DFT results

r2SCAN+U run on CrO3H3 in R-3 finished: other spins edge below the valence band top = 1.44 eV, other spins edge above the conduction band bottom = 0.96 eV
r2SCAN+rVV10 run on Os3Sc12Br16 in P-1 finished: other spins edge below the valence band top = 0.05 eV, other spins edge above the conduction band bottom = 0.78 eV
r2SCAN+U run on IrNi2MgO6 in R3 finished: other spins edge below the valence band top = 0.22 eV, other spins edge above the conduction band bottom = 2.79 eV
r2SCAN+U run on Pu3HgTl2O12 in P-1 finished: other spins edge below the valence band top = 0.05 eV, other spins edge above the conduction band bottom = 0.12 eV
r2SCAN+U run on FeCaNaF6 in P321 finished: other spins edge below the valence band top = 0.89 eV, other spins edge above the conduction band bottom = 2.99 eV
r2SCAN+rVV10 run on C10H12CoN6O6 in C2/c finished: other spins edge below the valence band top = 0.20 eV, other spins edge above the conduction band bottom = 0.05 eV
r2SCAN+U run on W2V3Fe3Li4O16 in P1 finished: other spins edge below the valence band top = 0.43 eV, other spins edge above the conduction band bottom = 0.78 eV
r2SCAN+U run on CrTa3P6O24 in R3 finished: other spins edge below the valence band top = 0.83 eV, other spins edge above the conduction band bottom = 0.03 eV
r²SCAN run on W2AmCsO8 in C2/c finished: other spins edge below the valence band top = 1.82 eV, other spins edge above the conduction band bottom = 1.65 eV
r2SCAN+U run on VZrSr2O6 in P21/c finished: other spins edge below the valence band top = 1.40 eV, other spins edge above the conduction band bottom = 0.62 eV
r2SCAN+U run on V3NbMn2O12 in C2/m finished: other spins edge below the valence band top = 1.76 eV, other spins edge above the conduction band bottom = 0.22 eV
r2SCAN+rVV10 run on Np3LiCs2S8 in P1 finished: other spins edge below the valence band top = 0.73 eV, other spins edge above the conduction band bottom = 1.07 eV